DFT results

| crystal | case | method | remark | result |
|---|---|---|---|---|
| polar orthorhombic (Pca21) HfO2 with Gd on 12.5% of the cation sites and Ta on 12.5% of the cation sites | stress-free, one quasi-random Hf24Gd4Ta4O64 cell | HSE06 | not checked against measurements; 4f levels left out | calculated band gap (counting any defect levels) 5.3 eV |
| amorphous Al2O3 with a surface fluorine density of 7.2 nm⁻² | surface F atom (bonded to Al; accepting an H bond from O; 0.4 Å above the adsorbate-free surface's top heavy atom) beside intact adsorbed H2O, coverage 0.90 per nm² | r²SCAN ΔSCF on r²SCAN+rVV10 geometries | its lab check passed, but had no case like this; one small patch, and a learned potential made the glass; the surface is metastable, as it has a lower form; a bond of the surface opens | EB(F 1s) (adsorbate-free surface E_vac = 0, calibrated to one experimental line) 691.64 eV |
| clean TiN(100) | reaction RuO4 → RuO4* (between the inhibitors) at a full inhibitor layer of acetylacetone (enol) (bound by Hacac → C5H7O2* + ½ H2; 3.4 per nm²), 1.78 nm² cell, gas at 10 Pa | transition-state theory on rev-vdW-DF2//r²SCAN+rVV10 | not checked against measurements; each molecule is taken to wait as the bound ion; from a constrained structure, not a true saddle; its electronic state is in doubt; the adsorbed precursor is ionized, so this holds only at about one per cell; the top may be a constrained point on the way into the layer; with estimated vibrations | Arrhenius activation energy of the reaction from the adsorbed state at 250 °C 1.14 eV; log10 of the forward rate constant from the adsorbed state (s⁻¹) at 250 °C 1.1 |
| initially bare bixbyite Y2O3(111), after adsorbing 4.6 HF per nm² | 1.94 nm² cell | r²SCAN+rVV10 | a rebuilt layer, which a real surface needn't reach | change in vacuum level on surface modification, aligned to the potential in the slab interior -1.37 eV |
| Ta-doped 2H-MoS2 (P63/mmc) with 4.17% of Mo sites substituted (7.7×10²⁰ cm⁻³) | bulk layered crystal, periodic array of neutral dopants, at the undoped r2SCAN+rVV10 lattice, no spin-orbit coupling | LAK on r²SCAN+rVV10 geometries | not checked against measurements | Fermi level depth below the valence band maximum (undoped host, rigid-band approximation, same hole concentration) 0.386 eV; rigid-band DOS at EF of the host at the same p-type carrier concentration 3.3e+21 per eV per cm³ |
| β-Si3N4 | substitutional Cd impurity at the Si site, net spin 1 μB at charge +1 and 2 μB at charge 0 | r2SCAN | the spin is unsure; a lower electronic state was found; one vibration describes it poorly; one charge would lose its carrier to a band; such values missed their lab check | effective phonon energy ħΩ in charge state +1, along the +1/0 configuration coordinate 72 meV; Huang–Rhys factor for lattice relaxation after the charge-state change +1 → 0, evaluated in charge state 0 110; effective phonon energy ħΩ in charge state 0, along the +1/0 configuration coordinate 33 meV; full width at half maximum of the emission band at 0 K for electron capture at charge +1 0.90 eV |
| Si-terminated C54 TiSi2(111) with a flat, clean surface | cut with its top layer 0.28 Å above the next (Si) layer, primitive surface cell, with a the shortest axis and c the longest | r2SCAN | - | top interlayer relaxation Δd12 (negative = contraction) 21.1 % |
| EtNH2 adsorbed on bare cubic TaN(100), distorted | coverage 0.65 per nm², intact | r²SCAN+rVV10 | the thin slab distorts; the surface is metastable, as it has a lower form | slab deformation energy 0.11 eV; molecular deformation energy on adsorption 0.02 eV; interaction energy of the deformed adsorbate and surface -1.76 eV; adsorption energy contribution from nonlocal vdW correlation -0.32 eV |
| amorphous indium gallium zinc oxide with an atomic ratio of In:Ga:Zn = 4:1:1 | O atom (bonded to 2 In and 1 Ga; 3.76 Å from the defect) at interstitial H (charge +1; as a hydroxyl; nearest metals Ga at 2.5 Å, In at 2.5 Å, In at 2.5 Å, Zn at 2.7 Å and In at 3.3 Å) | LAK on r²SCAN geometries | such values missed their lab check; a learned potential made the glass | ¹⁷O quadrupolar coupling constant C_Q 4.12 MHz |
| amorphous form of InGaZnO4 | O atom (bonded to 2 In, 1 Ga and 1 Zn; 3.77 Å from the defect) at interstitial H (charge -1; as H on metal; nearest metals Zn at 1.6 Å, Zn at 1.7 Å, Ga at 2.5 Å, Ga at 2.8 Å and In at 3.5 Å) | r2SCAN | such values missed their lab check; a learned potential made the glass; usually not the lowest form at this charge; includes a lasting rearrangement of the glass | ¹⁷O quadrupolar coupling constant C_Q 3.32 MHz; asymmetry parameter η of the electric field gradient tensor 0.59 |
| non-crystalline Ga-Zn oxide of metal composition Ga:Zn = 5:1 | O atom (bonded to 3 Ga; 3.29 Å from the defect) at an O vacancy (charge 0; the missing O was bonded to 3 Ga; nearest metals Ga at 1.6 Å, Ga at 1.6 Å, Ga at 2.3 Å, Ga at 3.3 Å and Ga at 3.7 Å) | HSE06 on r²SCAN geometries | such values missed their lab check; a learned potential made the glass | ¹⁷O quadrupolar coupling constant C_Q 6.54 MHz |
| an O vacancy near the interface of SiO2 on Si(001) (model 2) | 0.2 Å into the amorphous SiO2 from interface 1 | r2SCAN | one site in one model; one charge is only metastable; the same calculation in HSE06 missed its lab check | thermodynamic charge-state transition energy (+2/+1) from the top of the silicon valence band -0.46 eV; thermodynamic charge-state transition energy (+2/0) from the top of the silicon valence band -1.36 eV; thermodynamic charge-state transition energy (+1/0) from the top of the silicon valence band -2.26 eV |
| S substituting for Ni at the coincidence interface of NiAl(110) with Ru(0001) | one solute atom per 0.93 nm², matched at 8:15 surface cells, rotated by 30°, Ru strained by -0.2% and -2.2% | PBEsol | the same calculation in r2SCAN missed its lab check; an idealized interface, with no sites tried inside the Ru; the conductor would break within itself first | ΔW_sep per solute atom (Rice-Wang), solute on the NiAl fracture surface, negative for embrittlement -1.16 eV |
| additional Na atom in carbon-doped oxide (SiCOH) with one methyl per Si atom | charge 0, mean over cells' lowest sites | r²SCAN+rVV10 on r²SCAN geometries | not checked against measurements; the glass is a bond-switching model | solution energy referenced to bulk Na 0.79 eV; solution energy relative to a free Na atom -0.34 eV |
| stepped silicon (001)-(2×1) surface, nonrebonded SB edge structure, all other surface sites capped by H | reaction CH3* + H* → CH4(g) (recombinative desorption) at two neighbouring atoms of a step's edge (Ge-CH3 and Ge-H), 4.73 nm² cell | transition-state theory on HSE06-D3(BJ)//r²SCAN+rVV10 | r2SCAN+rVV10 missed its lab check on barriers; a spin crossing wasn't calculated; a state with two lone dangling bonds may have a lower, spin-polarized form | log10(k/s⁻¹) at 400 °C -5.7; log10(k/s⁻¹) at 600 °C -1.4; log10(k/s⁻¹) at 800 °C 1.3; log10(k/s⁻¹) at 1000 °C 3.1 |
| isolated slab with 6 metal-atom layers built from bulk ferroelectric Pca21 HfO2 in the (001) orientation | polar axis c, 1×2 cell, with 2 × (OH⁻ added on the positive face and H⁺ added on the negative face), doped with 2 La for Hf and 1 O vacancy per 52 Å² cell, dopants in the outermost cation layer at the polarization's positive face | r²SCAN+rVV10 | not checked against measurements | reaction energy for La doping that consumes hexagonal La2O3 and yields monoclinic HfO2 -0.850 eV per La |